P grain boundary diffusion along the Σ9 (221)[1-10] symmetric tilt boundary in fcc Cu by DFT (PBEsol) (remark: the same calculation in r2SCAN missed its lab check) -> energy of P in the substitutional position above its ground-state configuration there 0.00 eV, E(P_Cu + V_Cu pair) − E(most stable P state there) 0.42 eV, relative energy of the P interstitial or interstitialcy, referenced to the most stable P state there 0.39 eV